First-principles data

Formula, Space group, Case, Theory, Remark, Result
bare (0001) face of low quartz (SiO2) terminated by siloxane groups, -, "reaction GaMe3 → GaMe2* + Me* (dissociative adsorption), in-plane supercell area of 1.44 nm²", RPBE//r²SCAN+rVV10, not checked against measurements; another bond may react more easily; may be largely strain, ΔE_rxn (separated reactants → product) 3.68 eV
HfO2, Pca21, "F on O's site next to Sc on Hf's site, charge +1, spin 1/2, on the O site with 3 Hf at a mean 2.10 Å, about C1 symmetry, nucleus: O with 3 Hf at 2.03 to 2.23 Å, 2.56 Å from the atom with the most spin", DD-PBE0 on HSE06 geometries, "a lower, rearranged state exists; the electron may be partly the host's own", ¹⁷O A_iso -14.9 MHz; uniaxial hyperfine constant b of the oxygen-17 nucleus (A∥ = a + 2b) -18.4 MHz; oxygen-17 quadrupole coupling constant (QCC) 2.18 MHz; atomic spin population (Voronoi partitioning) 0.108 electrons